Computed values

Task: estimate the DFT (PBEsol) result for Ta2ScLuO8 (#119).
Answer: hole mass (harmonic mean over directions) 1.482 m_e, elastic constant C11 232.4 GPa, elastic constant C12 122.7 GPa, elastic constant C13 95.82 GPa and elastic constant C33 255.0 GPa